First-principles data

Cr1 Gd1 O6 Te1 (P-31c)
functional: r2SCAN meta-GGA
bulk modulus B_0: 159 GPa

Sb3Te2S2 (C2/m), (10-1) surface
functional: r2SCAN+rVV10
γ_surf: 0.14 J/m²